Simulation summary

HZO (HfZrO₄) (P-4m2), uniaxial [001] strain of +3.6% by PBEsol → static dielectric constant 85; vs lab value: Hf0.5Zr0.5O2 (alloy, Pca21): static permittivity = 36 (10 nm film, 1 kHz, zero bias, oxygen-rich (10 s ozone dose), ferroelectric, small-signal capacitance)